crystal & space group & theory & remark & me* [m_0] \\
\hline
monoclinic Bi3SbS4Te2 & Pm, no. 6 & rVV10 & doubtful & 0.17 \\
monoclinic PbTa2O6 (lead metatantalate) & C2/m, no. 12 & r2SCAN+rVV10 & - & 0.98 \\
trigonal Ca2SrP2 & P-3m1, no. 164 & r2SCAN & - & 0.74 \\
rhombohedral ZnCd2BeS4 & R3m, no. 160 & SOGGA & - & 0.18 \\
Al2SiSe & I-42d & PBEsol & - & 0.35 \\
CuCNSe & R3m & vdW-DF-cx & - & 0.62 \\
MgHgZn2Te2Se2 & C2 & HSE06 & - & 0.13 \\
rhombohedral ordered Mg0.8Zn0.2S0.8Se0.2 & R3m, no. 160 & PBEsol & - & 0.20 \\
monoclinic Ga2Ge2O7 & C2/m, no. 12 & r2SCAN & - & 0.28 \\
monoclinic AlGaInN3 & Cm, no. 8 & TM & - & 0.16 \\
triclinic H2GaCl5 & P1, no. 1 & r2SCAN+D3(BJ)-ATM & - & 0.86 \\
LiCu2VS4 & P-42m & PBEsol & doubtful & 2.77 \\
tetragonal Nb2LuLaO8 & I-4, no. 82 & PBEsol & doubtful: two programs disagree under PBEsol & 3.68 \\
CsRbCu2BrCl3 & Cm & PBEsol+D3(BJ) & - & 0.35 \\
tetragonal ordered TlCd0.5Zn0.5F3 & P4/mmm, no. 123 & r2SCAN+SOC & - & 0.53 \\
LaAgSeTe & R-3m & mBEEF & - & 0.67 \\
orthorhombic ordered Ga0.2Al0.8As0.8Sb0.2 & Imm2, no. 44 & r2SCAN & - & 0.36 \\
orthorhombic Zn3PbSeTe3 & Pmm2, no. 25 & PBEsol & - & 0.23 \\
Zn3HgSSeTe2 & Cm & r2SCAN & - & 0.10 \\
cubic AlVO4 (aluminium vanadate) & F-43m, no. 216 & HSE06 & - & 3.02 \\
Mg7BeSe8 & P3m1 & r2SCAN & - & 0.22 \\
tetragonal ordered GaP0.4As0.4Sb0.2 & I-4m2, no. 119 & r2SCAN & - & 0.08 \\
half-Heusler RhHfAs & - & r2SCAN & doubtful: two programs disagree under PBEsol & 0.22 \\
trigonal ordered In0.25Ga0.75Te0.5S0.5 & P3m1, no. 156 & r2SCAN & - & 0.18 \\
CdPb2S3 & Immm & PBEsol & doubtful & 0.19 \\
Hf2SnS2Se4 & P3m1 & HSE06+D3(BJ) & - & 0.41 \\
CsRbN3I & P4212 & HSE06 & doubtful & 0.68 \\
KInSe2 & I-4m2 & PBEsol & - & 0.15 \\
Ruddlesden-Popper Cd2Rb3Cl7 & - & HISS+SOC & - & 0.44 \\
monoclinic ordered NaGaS0.5Se1.5 & C2, no. 5 & r2SCAN+D3(BJ) & - & 0.26 \\
trigonal LiRbTeBr6 & P312, no. 149 & HISS & - & 1.52 \\
Mg2SrS3 & P-3m1 & MS0 & - & 0.49 \\